Calculated properties

1. NaInThCl6 (space group P-31c): r²SCAN+rVV10 electron DOS effective mass 24 m₀, effective conduction band density of states (300 K) 3e+21 cm⁻³, CB1–CB2 separation 0.00 eV, hole eff. mass 1.1 m₀, effective hole mass for density of states calculations 1.1 m₀, effective density of states in the valence band at 300 K 2.9e+19 cm⁻³
2. TlMgF5 (space group C2/c): r²SCAN Mg–F nearest-neighbor distance 1.96 Å, Tl–F nearest-neighbor distance 2.07 Å
3. NiPtGa (space group P6$_{3}$/mmc, No. 194): r²SCAN E$_{form}$ -0.5 eV/atom
4. Ag$_{7}$NbS$_{6}$ (space group Pc, No. 7): r²SCAN mean Bader charge on silver atoms 0.39 e, mean Bader charge on niobium atoms 1.86 e, mean Bader charge on sulfur atoms -0.76 e